Computed values

Task: estimate the HSE06 on r2SCAN+rVV10 geometries result for layered hexagonal (held flat) Al0.67Sc0.33N with Ca on 4.17% of the cation sites and Si on 4.17% of the cation sites (stress-free, one quasi-random Al28Sc16Si2Ca2N48 cell) (remark: this method missed its lab check).
Answer: calculated band gap (counting any defect levels) 2.74 eV

Task: estimate the PBE0-D3(BJ)/SMD//B3LYP-D4 result for Si–N bond cleavage by aqueous HF2⁻ in the silicon nitride cluster model Si(NHSiH3)2(OH)-NHSiH3 (3 further explicit waters, etchant at 1 mol/L, associative path) (remark: this method missed its lab check).
Answer: Gibbs energy of the reactant complex relative to the separated reactants (25 °C) 18.7 kJ/mol, Gibbs energy of the first transition state relative to the separated reactants (Si-F forms, 25 °C) 59.3 kJ/mol, Gibbs energy of the first intermediate relative to the separated reactants (adduct, 25 °C) 33.2 kJ/mol, Gibbs energy of the second transition state relative to the separated reactants (2 H transfers, 25 °C) 46.5 kJ/mol, Gibbs energy of the second intermediate relative to the separated reactants (adduct, 25 °C) 6.4 kJ/mol and Gibbs energy of the third transition state relative to the separated reactants (Si-N breaks, 25 °C) 15.5 kJ/mol

Task: estimate the ωB97M-V//ωB97X-D3(BJ) result for the dissociation of an isolated VOF2 molecule into VF2 and O⁻ upon capture of a free electron (remark: not checked against measurements; unsure, as CCSD(T) disagrees).
Answer: thermochemical threshold energy at 0 K 4.09 eV

Q: What does PBEsol ΔSCF on r2SCAN+rVV10 geometries give for a Cl atom (in Cl2H2MoNO; bonded to Mo; accepting an H bond from O; one of 2 alike) of the adsorbed product of the step O-MoOCl3* + NH3 → O-MoOCl2(NH2)* + HCl (earlier: MoOCl4 binds at O-H and loses Cl as HCl) on α-cristobalite SiO2(101) with 4.9 Q³ silanols/nm² (coverage 0.61 per nm²) (remark: its lab check passed, but had no case like this; the product may have lower forms)?
A: The core-level Cl 2p3/2 binding energy (from the vacuum level of the adsorbate-free surface, calibrated to one measured line) is 204.39 eV.

Task: estimate the r2SCAN + transition-state theory with r2SCAN vibrations result for ZrSi2 in Cmcm (0.2 at.% excess Zr) (remark: this method missed its lab check on diffusion in compounds; a lower path may exist).
Answer: Arrhenius activation energy at 300 °C of the net-transport (not tracer) diffusivity of Zr (along b) 2.50 eV, log10 of the net-transport (not tracer) diffusivity of Zr in cm²/s at 100 °C (along b) -42.1, log10 of the net-transport (not tracer) diffusivity of Zr in cm²/s at 300 °C (along b) -30.3, log10 of the net-transport (not tracer) diffusivity of Zr in cm²/s at 400 °C (along b) -27.0, prefactor of the net-transport (not tracer) diffusivity of Zr (along b) 5e-09 cm²/s and activation volume of the net-transport (not tracer) diffusivity of Zr (along b) -1.67 atomic volumes

Task: estimate the transition-state theory on rev-vdW-DF2//r2SCAN+rVV10 result for the reaction Mo(C6H6)2 → Mo(C6H6)* + C6H6* on bare W(110) (1.13 nm² cell, gas at 10 Pa) (remark: this method missed its lab check on sticking probabilities; a higher saddle may lie on the way; crowded by its periodic images; the adsorbed molecule has a nearly broken bond; with estimated vibrations).
Answer: log10 of the rate constant of the reaction from the adsorbed state in s⁻¹ (250 °C) 0.1

Q: What does r2SCAN+rVV10 give for wurtzite AlN with Sc on 25% of the cation sites, with the dopants filling whole columns along c (stress-free, Al36Sc12N48 cell)?
A: The effective coordination number of Al is 4.0, the mean bond length of Al is 1.900 Å, the effective coordination number of Sc is 4.0, the mean bond length of Sc is 2.074 Å, the effective coordination number of N is 3.8 and the mean bond length of N is 1.929 Å.

Q: What does LAK on r2SCAN geometries give for an O atom (bonded to 1 Ga and 2 Zn; 3.00 Å from the defect) at an O vacancy (charge 0; the missing O was bonded to 2 Ga and 1 Zn; nearest metals Ga at 1.5 Å, Ga at 1.6 Å, Zn at 2.0 Å, Zn at 2.7 Å and Zn at 3.6 Å) in amorphous Ga-Zn oxide (Ga:Zn = 1:2) (remark: such values missed their lab check; a learned potential made the glass)?
A: The quadrupole coupling C_Q of ¹⁷O is 4.77 MHz.

Q: What does LAK on r2SCAN geometries give for an O atom (neighbours Ga at 1.84 Å (which has 3 O), Ga at 1.84 Å (4 O), In at 2.27 Å (5 O); 2.92 Å from the defect) at an O vacancy (charge +1; the missing O was bonded to 1 In, 2 Ga and 1 Zn; nearest metals Ga at 2.0 Å, In at 2.4 Å, Ga at 2.5 Å, Ga at 2.8 Å and Zn at 2.9 Å) in InGaZnO4 with an amorphous structure (remark: not checked against measurements; a learned potential made the glass; it may ionize in a larger cell; this form is never the stable one in HSE06)?
A: The isotropic ¹⁷O hyperfine coupling is -61.9 MHz, the principal ¹⁷O hyperfine value (smallest in size) is -51.8 MHz, the principal ¹⁷O hyperfine value (middle in size) is -52.3 MHz and the principal ¹⁷O hyperfine value (largest in size) is -81.5 MHz.

Task: estimate the RPBE//rev-vdW-DF2 result for SiOC(CH3)(CHC(CH3)(O)) adsorbate on the Co/Si-terminated (100) surface of CoSi (remark: the same calculation in rev-vdW-DF2 missed its lab check; some starts fell apart, so it may be short-lived).
Answer: formation energy (against CH4(g), H2O(g), SiH4(g) and H2(g)) 5.85 eV

Q: What does rev-vdW-DF2 give for subsurface H interstitial at the Si-terminated Mo3Si(110) surface (1.5 H atoms/nm², most stable site 2.15 to 4.3 Å deep)?
A: The vibrational frequency of H in the fixed host (lowest of three modes) is 1240 cm⁻¹, the vibrational frequency of H in the fixed host (middle of three modes) is 1269 cm⁻¹ and the vibrational frequency of H in the fixed host (highest of three modes) is 1829 cm⁻¹.

Task: estimate the harmonic transition-state theory on optB88-vdW//rev-vdW-DF2 result for the reaction Me-amd* + O* → CH3NC(CH3)NCH2* + OH* on Ni(111) (Me-amd: N,N'-dimethylacetamidinate) (remark: the same calculation in rev-vdW-DF2 missed its lab check on barriers).
Answer: log10 of the forward rate constant in s⁻¹ (200 °C, per site at unit coverages) 0.5, log10 of the forward rate constant in s⁻¹ (300 °C, per site at unit coverages) 2.5, log10 of the forward rate constant in s⁻¹ (400 °C, per site at unit coverages) 3.9 and log10 of the backward rate constant in s⁻¹ (300 °C, per site at unit coverages) 2.5

Q: What does HSE06-D3(BJ)//r2SCAN+rVV10 give for the reaction SiH2Cl2(g) → SiHCl2* + H* (dissociative adsorption; SiHCl2 goes to the Si adatom and H to the Si rest atom) at an adatom and the nearest rest atom (bare Si and bare Si) on clean Si(111)-2×2 with adatoms (1.54 nm² cell) (remark: not checked against measurements)?
A: The adsorption energy before reaction (negative if bound) is -0.53 eV and the reaction energy (from the separated reactants to the product) is -2.13 eV.

Q: What does DD-RSH-CAM give for Re on Sn's site in rutile SnO2 in P42/mnm?
A: The emission width at 300 K (hole capture at charge +1) is 0.67 eV.

Task: estimate the ωB97M-V//ωB97X-D3(BJ) result for gaseous Ga(dmae) (name: (2-dimethylaminoethoxo)gallium) (remark: not checked against measurements).
Answer: vertical ionization energy 7.97 eV and adiabatic ionization energy 7.59 eV

Task: estimate the ωB97M-V//ωB97X-D3(BJ) result for the gas-phase reaction Ru(C2H5)Cp(CO) + SiH3OH → RuH(OSiH3)(C2H5)Cp(CO) (second reactant: a molecular model of a lone silanol, in its smallest model; surface modeled: silica) (remark: not checked against measurements).
Answer: activation enthalpy at 298 K (from separated reactants, singlet path) 81.7 kJ/mol